## NaInS$_{2}$ [C2]
DD-r²SCANH results
calculated minimum direct band gap: 3.325 eV

## FrNa$_{2}$AsS$_{4}$ [I-42m]
PBEsol results
calculated bandgap: 1.97 eV

## ScCo$_{2}$In [Fm-3m]
r2SCAN results
N(E) within ~0.2 eV of E$_{F}$: 0.331 states/eV per atom
⟨v$_{F}$⟩: 2.797 10⁵ m/s

## ZrNiCuAl [P6$_{3}$mc]
vdW-DF3-opt1 results
N(E) within ~0.2 eV of E$_{F}$: 0.604 states/eV per atom

## ZnNiSb$_{2}$ [P-3m1]
r2SCAN results
ρ$_{ab}$ (phonon-limited, 300 K): 16.75 micro-ohm cm
e-ph resistivity at 300 K (I ∥ c): 22.69 micro-ohm cm
λ$_{e}$-ph: 0.376
mean free path of electrons at 300 K: 8.919 nm

## PbZnSe$_{2}$ [Cm]
r²SCAN+rVV10 results
average volume per atom: 28.5 Å3/atom

## rock-salt InN [Fm-3m]
HSE06 results
highest Gamma-point phonon wavenumber of the calculated cell: 510.9 cm^-1

## Ag2CdGeSeTe3 [Cm]
PET-MAD-S 1.6 (machine-learned potential) results
lowest ω$_{opt}$(Γ) (< 0 if imaginary): 30.69 cm^-1

## NiZrF6 [Fm-3m], +0.75% biaxial strain in the (001) plane
HSE06 results
calculated bandgap: 6.30 eV

## CsNbO3 [P4mm]
r2SCAN results
lowest ω$_{opt}$(Γ) (< 0 if imaginary): 88.85 cm^-1

## TiCo$_{4}$Cu$_{3}$ [I4/mmm]
r2SCAN results
remark: doubtful
C$_{13}$: 126.9 GPa
C$_{33}$: 230.3 GPa
C$_{44}$: 112.8 GPa
largest atomic spin magnetic moment: 1.705 μ_B
Poisson's ratio (Hill): 0.313
polycrystalline longitudinal sound velocity: 5.670 km/s

## BaCaLaNbO$_{6}$ [I-4]
PBEsol results
heat of formation: -3.04 eV/atom

## TlAsS2 [R3m]
HSE06 results
lowest ω$_{opt}$(Γ) (< 0 if imaginary): -87.83 cm^-1

## monoclinic Bi2ScYO8 [No. 3]
PBEsol results
remark: doubtful
relative permittivity ε$_{r}$ (electronic contribution, averaged over directions): 6.143
orientationally averaged refractive index in the long-wavelength limit: 2.478

## KGeAs [R3m]
PBEsol results
m$_{e}$*: 0.08 m0

## In$_{3}$Al$_{2}$P$_{4}$Sb [Imm2], uniaxial strain ∥ [100]: +1.6%
HSE06 results
longest In–X distance (X = first-shell neighbor): 2.758 Å
average strain perpendicular to the loading direction: -0.429 %